First-principles data

Compound & Symmetry & System & Method & Result & measured \\
\hline
Al1 In1 Sb2 & P3m1, no. 156 & under biaxial strain of -1% in the (0001) plane & DFT-PBEsol & strain energy per atom 2.104 meV atom⁻¹; average in-plane stress (tensile positive) -1.074 GPa & - \\
B1 La1 N1 Ni1 & P4/nmm, no. 129 & under biaxial strain of +2.4% in the (110) plane & DFT-r2SCAN & DOS within ~0.2 eV of E$_F$ 0.451 states/eV per atom; strain energy per atom 12.93 meV atom⁻¹; average in-plane stress (tensile positive) 6.413 GPa & - \\
NiAs-type CrSb & P63/mmc & - & DFT (LDA) & DOS within ~0.2 eV of E$_F$ 0.636 states/eV per atom; mean magnitude of the group velocity on the Fermi surface 4.208 10⁵ m/s; spin polarisation in the vicinity of the Fermi level 20.02 %; maximum local spin moment 2.552 Bohr magnetons & ordered moment = 2.7 μB (B8_1 (NiAs type), for Cr, given as 2S, below Neel point, neutron diffraction) \\
Pb3Hf2O7 & I4/mmm & - & DFT-PBEsol & average volume per atom 14.6 A^3/atom & - \\